First-principles data

We ran DFT (r2SCAN) on Nb substituting for Bi in Bi2O2Se (I4/mmm) (1 in 10) and found that its calculated largest energy gap near the Fermi level is 0.876 eV and its calculated energy gap between occupied and unoccupied states is 0.000 eV. When Ir2SbAsS2 (P21, No. 4) is calculated with hybrid DFT (HSE06), the calculated electronic band gap is 2.14 eV. We ran hybrid DFT (HSE06) on a (11-20)-oriented surface of Al2Ga3N3P2 (R3m, No. 160) (film 6.8 angstroms in thickness) (remark: doubtful: it includes the strain energy of another functional's geometry) and found that its specific surface energy is 0.60 J m⁻². We ran DFT (LDA) on the point defect Sb_{Si} in orthorhombic ZnSiN2 (1 out of 8) and found that its cell spin magnetic moment is 0.924 μ_B and its maximum spin magnetic moment on a single atom is 0.158 μ_B. We ran SevenNet-0 (machine-learned potential) on the point defect V_{S}× in RbCs3S2 (P-4m2, No. 115) (24-atom supercell, elemental reference states) and found that its formation enthalpy is 2.01 eV. When NbMo2VS8 (Cm, No. 8) is calculated with r2SCAN+D3(BJ), the lattice constant a is 24.79 angstrom, the unit-cell parameter b is 3.215 angstrom and the c-axis lattice parameter is 5.583 angstrom. When the point defect V_{Hf}× (site 1 of 3) in a sheet of ZrHf3S2Se6 (36-atom simulation cell) is calculated with DFT (r2SCAN) (remark: doubtful: the cell, or its vacuum, may be too small for this result), the work function is 6.35 eV. When the point defect Bi_{i}× in Bi3Y4 (I-43d, No. 220) (28-atom host supercell, Y-rich regime) is calculated with TM (remark: doubtful: it includes the strain energy of another functional's geometry), the formation enthalpy is 4.76 eV.